With rev-vdW-DF2, we obtain for Sc substitutional at the W site of freestanding single-layer 2H-WSe2 (remark: not checked against measurements) a formation energy of the neutral defect relative to bulk hcp Sc and bulk bcc W of -0.41 eV. With r²SCAN+rVV10, we obtain for Re_Mo–H_ad defect pair in a free-standing trigonal-prismatic (2H) MoSe2 monolayer (remark: the same atoms are lower as another defect; not checked against measurements) a formation energy when neutral (from hcp Re, H2 gas and bcc Mo) of 2.91 eV. With DFT-HSE06, we obtain for V on S (substitutional) in a freestanding 2H-MoS2 monolayer (remark: a hybrid suits the metal reservoir poorly; a lower bound, as the guest's own compounds aren't counted; not checked against measurements) a formation energy of the neutral defect under Mo-rich conditions, with μ_V referenced to bcc V of 1.41 eV and a formation energy of the neutral defect under S-rich conditions, with μ_V referenced to bcc V of 2.87 eV. With DFT-HSE06, we obtain for Nb-for-Pt substitution in a freestanding 1T-phase PtSe2 monolayer (remark: a hybrid suits the metal reservoir poorly; a lower bound, as the guest's own compounds aren't counted; not checked against measurements) a formation energy of the neutral defect under Pt-rich conditions, with μ_Nb referenced to bcc Nb of -0.53 eV and a formation energy of the neutral defect under Se-rich conditions, with μ_Nb referenced to bcc Nb of -2.08 eV. Calculations on I substitutional at the S site of freestanding single-layer 2H-WS2 with rev-vdW-DF2 (remark: a lower bound, as the guest's own compounds aren't counted; not checked against measurements) yield a formation energy of the neutral defect (W-rich, I from solid I) of 1.58 eV and a formation energy of the neutral defect (S-rich, I from solid I) of 2.82 eV. With DFT-HSE06, we obtain for Cr substitutional at the Mo site of freestanding single-layer 2H-MoTe2 (remark: a hybrid suits the metal reservoir poorly; not checked against measurements) a formation energy in the neutral charge state with bulk bcc Cr and bcc Mo as references of 0.95 eV. Calculations on h-BN (monolayer, free-standing), defect: SH_N with DFT-HSE06 (remark: not checked against measurements) yield a formation energy when neutral (from α-S, H2 gas and N2 gas) of 3.28 eV. With r²SCAN+rVV10, we obtain for Se_In defect in a free-standing InSe monolayer (remark: not checked against measurements) a ΔHf for q = 0 with solid Se and solid In as reservoirs of 2.79 eV, an energy of formation when neutral, indium-rich environment of 3.99 eV and an energy of formation when neutral, selenium-rich environment of 1.59 eV. Calculations on In on Sn's site in free-standing monolayer 1T-SnSe2 with r²SCAN+rVV10 (remark: a lower bound, as the guest's own compounds aren't counted; not checked against measurements) yield a formation energy of the neutral defect (Sn-rich, In from solid In) of 0.44 eV and a formation energy of the neutral defect (Se-rich, In from solid In) of -0.68 eV. With DFT-HSE06, we obtain for F_S defect in a free-standing GaS monolayer (remark: a lower bound, as the guest's own compounds aren't counted; not checked against measurements) a formation energy of the neutral defect under Ga-rich conditions, with μ_F referenced to F2 gas of -2.04 eV and a formation energy of the neutral defect under S-rich conditions, with μ_F referenced to F2 gas of -0.49 eV. Calculations on S on Se's site in free-standing monolayer GaSe with r²SCAN+rVV10 (remark: a lower bound, as the guest's own compounds aren't counted; not checked against measurements) yield a formation enthalpy of the neutral defect, ΔHf(q = 0), Ga-rich, S chemical potential set by α-S of -1.44 eV and a formation enthalpy of the neutral defect, ΔHf(q = 0), Se-rich, S chemical potential set by α-S of -0.18 eV. With rev-vdW-DF2, we obtain for Hf-for-Se substitution in a freestanding 1T-phase HfSe2 monolayer (remark: depends on the cell's size; the same atoms are lower as another defect; not checked against measurements) a formation energy when neutral (from hcp Hf and solid Se) of 4.56 eV, an energy of formation when neutral, hafnium-rich environment of 2.65 eV and an energy of formation when neutral, selenium-rich environment of 8.39 eV.